PBEsol gives Pb6C5 [C2/m] a volume of 17.6 A^3/atom.